Calculations on V_N near the SiO2/Si3N4 interface (layer: amorphous Si3N4, distance from interface 2: 6.2 Å, bonded atoms: 3 Si) with DFT-HSE06 (remark: one site in one model; one charge is only metastable; the glass itself may hold the carrier; not converged with the cell's size; this method missed its lab check; includes rebonding) yield a vertical defect level above the valence band edge of amorphous Si3N4, charge state -3 to -4 of 5.21 eV, an energy gained by relaxing the defect in charge state -4 from the geometry of charge state -3 of 0.75 eV, a vertical defect level above the valence band edge of amorphous Si3N4, charge state -4 to -3 of 3.49 eV, an energy gained by relaxing the defect in charge state -3 from the geometry of charge state -4 of 0.96 eV and a ΔQ between the relaxed geometries of charge states -3 and -4 of 3.3 amu^½ Å.